First-principles data

r2SCAN gives CaRuSn₄ (I4/mcm) a DOS at the Fermi level of 0.30 per eV per atom.
r2SCAN gives Sr₅Ga₂As (I4/mcm) a Ga–Ga nearest-neighbor distance of 2.53 Å, a shortest Sr–Ga bond length of 3.29 Å and a shortest Sr–As bond length of 3.46 Å.
r2SCAN gives CsCr₃S₃ (P6₃/m) an E_hull of 0.0 meV atom⁻¹, a cohesive energy of the solid of 3.87 eV per atom and a density of 3.87 g/cc.
r2SCAN predicts that Li₂HfBr₆ (P3̄1m) has an electronic band gap at the r2SCAN level without SOC of 3.60 eV.
r2SCAN shifted to the HSE06 gap predicts that Ag3CuS2 (I41/amd) has a calculated optical absorption onset relative to Eg of 0.59 eV, a direct absorption onset at α = 10 μm⁻¹ of 2.40 eV, an α at 589 nm (direct transitions only) of 5.9 per μm and an ideal solar cell efficiency for a 0.5 μm thick absorber with direct absorption only of 19.0 %.
r2SCAN predicts that Fe3Al (I4/mmm) has an intraband plasma frequency of 6.20 eV, an rms electron group velocity at EF of 5.82 ×10⁵ m/s, a bulk resistivity × electron mean free path of 9.07 ×10⁻¹⁶ Ω m², a minimum plasma frequency of 6.15 eV, a highest plasma frequency ωp in any direction of 6.30 eV and an electrical resistivity times electron mean free path (ρ·λ) for transport along the best axis of 8.67 ×10⁻¹⁶ Ω m².
r2SCAN+rVV10 predicts that Y₄GeSb₂Se (P2/m) has an intensity reflection coefficient at 450 nm of 34 %, an intensity reflection coefficient at 550 nm of 37 %, an intensity reflection coefficient at 633 nm of 38 % and an intensity reflection coefficient at 650 nm of 38 %.
r2SCAN gives Na₅AlO₄ (pentasodium aluminate) (Pbca) a mean atoms-in-molecules (AIM) charge on Na of 0.85 e, a mean atoms-in-molecules (AIM) charge on Al of 2.52 e and a mean atoms-in-molecules (AIM) charge on O of -1.69 e.
r2SCAN with spin–orbit coupling predicts that orthorhombic magnesium silicon nitride has a spin-splitting energy ΔE (VB) of 0.00 meV and a spin splitting of the conduction band of 0.00 meV.
r2SCAN gives body-centered cubic neodymium an unscreened Drude ħω_p of 4.90 eV, a lowest plasmon energy of 8.44 eV, a −ε1/ε2 at 633 nm of 0.39, a solar absorptivity of the opaque material of 34 %, a T_vis of a 10 nm film of 30 % and an average interband contribution to Im(ε) in the 800–2500 nm range of 38.
r2SCAN predicts that Ba4MgSn3O12 (Im-3m) has an intraband plasma frequency of 1.40 eV, an rms electron group velocity at EF of 1.52 ×10⁵ m/s, a bulk resistivity × electron mean free path of 42.2 ×10⁻¹⁶ Ω m² and a charge-current spin polarization Pj of -100 %.
r2SCAN gives TaPt₉Cu₂ (P4/mmm) a Vzz(Ta) of -3.01 ×10²¹ V/m², an EFG asymmetry parameter η at the Ta site of 0.00, a magnitude of the Ta quadrupole coupling constant of 231 MHz and a highest Ta NQR frequency of 49.5 MHz.
r2SCAN predicts that ordered Hf₀.₅Ti₁.₅Sb (I4mm) has an antimony 5p occupation number per atom of 3.7 and a mean energy of the filled antimony 5p states measured from the Fermi level of -3.97 eV.
r2SCAN+U predicts that Cr4O(PO4)2 (P21/c) has a mean atoms-in-molecules (AIM) charge on Cr of 1.50 e, a mean atoms-in-molecules (AIM) charge on P of 3.87 e and a mean atoms-in-molecules (AIM) charge on O of -1.53 e.
r2SCAN gives PdVS2 (R-3m) a ρλ figure of merit along the worst transport axis of 40.7 ×10⁻¹⁶ Ω m².
r2SCAN+rVV10 predicts that Sr₃Ca₂Sb₃ (P6₃/mcm) has a Vzz(Sr) of -4.57 ×10²¹ V/m², an EFG asymmetry parameter η at the Sr site of 0.50, a magnitude of the Sr quadrupole coupling constant of 33.7 MHz, a highest Sr NQR frequency of 5.50 MHz, a Vzz(Ca) of 0.26 ×10²¹ V/m² and an EFG asymmetry parameter η at the Ca site of 0.00.
r2SCAN gives Nb₅Au₂ (I4/mmm) an intensity reflection coefficient at 450 nm of 54 %, an intensity reflection coefficient at 550 nm of 56 %, an intensity reflection coefficient at 633 nm of 58 % and an intensity reflection coefficient at 650 nm of 58 %.
r2SCAN gives Nd₂MoO₄(SeO₃)₂ (P1̄) (remark: 4f levels left out) a rate of change of the band gap with pressure of -23.4 meV/GPa, a calculated bandgap volume deformation potential αV of 1.65 eV, a calculated dE_g^dir/d ln V of 1.41 eV and a bulk modulus B of 70.5 GPa.
r2SCAN+rVV10 predicts that Tl₂CeNp₂S₆ (C2/m) has a mean Tl Bader volume of 32.1 Å^3, a mean Ce Bader volume of 19.2 Å^3, a mean Np Bader volume of 20.5 Å^3 and a mean S Bader volume of 31.1 Å^3.
r2SCAN+rVV10 gives Cs₂Au₂Se₃ (C2/c) a C46 of 1.7 GPa.
r2SCAN predicts that Mg₂(PO₄)Cl (Pna2₁) has a mean atoms-in-molecules (AIM) charge on Mg of 1.78 e, a mean atoms-in-molecules (AIM) charge on P of 3.88 e, a mean atoms-in-molecules (AIM) charge on O of -1.64 e and a mean atoms-in-molecules (AIM) charge on Cl of -0.87 e.
r2SCAN gives Ba₂CuSn₂F₁₄ (C2/c) a hole effective mass along b of 34 mₑ.
r2SCAN predicts that SrPd₂Sn (R3̄m) has a Vzz(Sr) of -7.41 ×10²¹ V/m², an EFG asymmetry parameter η at the Sr site of 0.00, a magnitude of the Sr quadrupole coupling constant of 54.6 MHz, a highest Sr NQR frequency of 9.10 MHz, a Vzz(Pd) of 9.34 ×10²¹ V/m² and an EFG asymmetry parameter η at the Pd site of 0.00.
r2SCAN predicts that Ti₄NbMn₅ (P4/mmm) has an intensity reflection coefficient at 450 nm of 54 %, an intensity reflection coefficient at 550 nm of 51 %, an intensity reflection coefficient at 633 nm of 50 % and an intensity reflection coefficient at 650 nm of 50 %.